Simulation summary

Crystal	Space group	Case	Theory	Remark	Result
SnCdTe2	R-3m	-	PBEsol	doubtful	mean density of states in a window of roughly ±0.4 eV centred on EF 0.254 states/eV per atom
TaNbW2SeS7	Pm	-	r2SCAN+rVV10	-	mean density of states in a window of roughly ±0.4 eV centred on EF 0.325 states/eV per atom
MoSiAs	P4/nmm	Al on the Si site (AlSi), 1 in every 8 substituted	PW91	-	mean density of states in a window of roughly ±0.4 eV centred on EF 0.530 states/eV per atom
half-Heusler LiAlGe	-	Sb on the Ge site (SbGe), 1 in every 16 substituted	r2SCAN+rVV10	-	mean density of states in a window of roughly ±0.4 eV centred on EF 0.092 states/eV per atom
VCrCSi	R3m	-	LDA	-	mean density of states in a window of roughly ±0.4 eV centred on EF 1.073 states/eV per atom; spin polarisation near the Fermi level -2.01 %; highest spin moment of any atom 0.433 Bohr magnetons
Si3GeSn2	P3m1	-	r2SCAN+SOC	doubtful	mean density of states in a window of roughly ±0.4 eV centred on EF 0.197 states/eV per atom
Hf5Ga3	P63/mcm	neutral Hf on the Ga site (HfGa), supercell size: 32 atoms	PBEsol	-	mean density of states in a window of roughly ±0.4 eV centred on EF 0.734 states/eV per atom
rock-salt hafnium nitride	-	-	SCAN	-	mean density of states in a window of roughly ±0.4 eV centred on EF 0.294 states/eV per atom
NbMo3C2N2	P3m1	B substituting for C (next to 6 Mo), 1 in 8	r²SCAN	-	mean density of states in a window of roughly ±0.4 eV centred on EF 0.294 states/eV per atom
γ′-Fe3PdN	-	O on the N site (ON), 25% O-doped	PBEsol	-	mean density of states in a window of roughly ±0.4 eV centred on EF 0.906 states/eV per atom; spin polarisation near the Fermi level -61.28 %; M_tot per cell 32.1 Bohr magnetons; highest spin moment of any atom 2.584 Bohr magnetons
TaNb2CN2	P3m1	Mo substituting for Nb (next to 6 N), 1 in 8	LDA	-	mean density of states in a window of roughly ±0.4 eV centred on EF 0.310 states/eV per atom
Sn2WMoS8	Pmm2	Ga on the Sn site (GaSn) (site 1 of 2), 1 in every 4 substituted	r2SCAN+SOC	-	mean density of states in a window of roughly ±0.4 eV centred on EF 0.337 states/eV per atom
B2 NiMn	Pm-3m	-	r²SCAN	-	mean density of states in a window of roughly ±0.4 eV centred on EF 0.527 states/eV per atom; spin polarisation near the Fermi level -41.29 %; highest spin moment of any atom 3.684 Bohr magnetons
Li2Mg (1 0 0)	Cmcm	7.3 Å thick layer	r²SCAN	doubtful	mean density of states in a window of roughly ±0.4 eV centred on EF 0.542 states/eV per atom
ZnSn3Te4	Pm-3m	-	PBEsol	doubtful	mean density of states in a window of roughly ±0.4 eV centred on EF 0.199 states/eV per atom
Si5C3Ge2	R3m	B on the C site (BC) (site 3 of 3), 16.7% B-doped	vdW-DF2	-	mean density of states in a window of roughly ±0.4 eV centred on EF 0.199 states/eV per atom
PbSi5Ge6	P3m1	-	SCAN	-	mean density of states in a window of roughly ±0.4 eV centred on EF 0.093 states/eV per atom
NbMoS4	P-6m2	neutral O interstitial (O_i), 24-atom supercell at +3% (0001) epitaxial strain	rVV10	-	mean density of states in a window of roughly ±0.4 eV centred on EF 0.304 states/eV per atom
NiAg	P4/mmm	-	revPBE	doubtful	mean density of states in a window of roughly ±0.4 eV centred on EF 1.121 states/eV per atom; spin polarisation near the Fermi level -41.66 %
In2GaNAs2	P3m1	neutral N-on-As antisite (next to 4 In), 24-atom cell	r²SCAN	doubtful	mean density of states in a window of roughly ±0.4 eV centred on EF 0.092 states/eV per atom
calcite-type iron borate	R-3c	Si on the B site (SiB), 12.5% Si-doped	PBEsol	not the ground state; doubtful: two programs disagree under PBEsol	mean density of states in a window of roughly ±0.4 eV centred on EF 0.455 states/eV per atom; spin polarisation near the Fermi level -68.71 %
LaTiSi2	Pmc21	Nb on the Ti site (NbTi), 25% Nb-doped	r²SCAN	-	mean density of states in a window of roughly ±0.4 eV centred on EF 0.662 states/eV per atom
MnFeCo3Ni3	R-3m	-	PBEsol	-	mean density of states in a window of roughly ±0.4 eV centred on EF 1.108 states/eV per atom; spin polarisation near the Fermi level -24.72 %; highest spin moment of any atom 2.786 Bohr magnetons
Ge3Si2C	Cm	neutral Ge vacancy (VGe) (site 2 of 6), supercell size: 36 atoms	GFN1-xTB (tight binding)	-	mean density of states in a window of roughly ±0.4 eV centred on EF 0.181 states/eV per atom